DFT results

formula  symmetry  method  remark  result
Mg₃HgS₂Se₂  R3m, no. 160  SevenNet-0 (machine-learned potential)  -  G_Hill 15.17 GPa; Hill-averaged Young's modulus 41.16 GPa; elastic constant C11 72.87 GPa; elastic constant C12 37.69 GPa; elastic constant C13 31.99 GPa; elastic constant C33 82.24 GPa
InAl4P3As2  I-4m2  GFN1-xTB (tight binding)  -  G_Hill 18.97 GPa; Hill-averaged Young's modulus 51.96 GPa; elastic constant C11 111.6 GPa; elastic constant C12 33.33 GPa; elastic constant C13 54.08 GPa; elastic constant C33 92.68 GPa
CsRbCd₂As₂  P3̄m1, no. 164  PBEsol  -  G_Hill 17.08 GPa; Hill-averaged Young's modulus 42.52 GPa; elastic constant C11 75.20 GPa; elastic constant C12 31.29 GPa; elastic constant C13 8.75 GPa; elastic constant C33 32.79 GPa
Sn₂Si₃C₄Ge  R3m, no. 160  PET-OMAD-S (machine-learned potential)  -  G_Hill 77.64 GPa; Hill-averaged Young's modulus 195.6 GPa; elastic constant C11 228.7 GPa; elastic constant C12 86.19 GPa; elastic constant C13 71.89 GPa; elastic constant C33 308.9 GPa
BaGa₂O₄ (barium gallate)  P2₁, no. 4  SevenNet-0+D3(BJ) (machine-learned potential)  -  G_Hill 31.80 GPa; Hill-averaged Young's modulus 83.08 GPa; isotropic Poisson ratio (VRH) 0.306; polycrystalline longitudinal elastic wave velocity v_l 4.746 km/s; S-wave velocity of the polycrystalline material 2.509 km/s; Debye temperature from elastic constants 331.4 K
TiNbZn  Imm2, no. 44  MACE-MPA-0 (machine-learned potential)  doubtful: it relaxed to a cell whose proportions differ from the given one's by over 8%  G_Hill 44.87 GPa; Hill-averaged Young's modulus 120.7 GPa; isotropic Poisson ratio (VRH) 0.345; polycrystalline longitudinal elastic wave velocity v_l 5.258 km/s; S-wave velocity of the polycrystalline material 2.560 km/s; Debye temperature from elastic constants 335.2 K
PdP₂ (palladium diphosphide)  C2/c, no. 15  PET-OMAD-S (machine-learned potential)  -  G_Hill 56.66 GPa; Hill-averaged Young's modulus 146.7 GPa; isotropic Poisson ratio (VRH) 0.295; polycrystalline longitudinal elastic wave velocity v_l 5.858 km/s; S-wave velocity of the polycrystalline material 3.161 km/s; Debye temperature from elastic constants 413.2 K
Rb₂GeCl₅Br  I4mm, no. 107  PET-OMAD-S (machine-learned potential)  -  G_Hill 7.38 GPa; Hill-averaged Young's modulus 18.53 GPa; elastic constant C11 23.35 GPa; elastic constant C12 5.63 GPa; elastic constant C13 9.22 GPa; elastic constant C33 19.25 GPa